DFT results

DFT-LDA predicts that Mg₁₂S₁₀TeSe (C2) (remark: doubtful: it includes the strain energy of another functional's geometry) has a ΔH_mix relative to Mg₆S₅Se (C222) and Mg₆S₅Te (C222) of 0.884 meV atom⁻¹.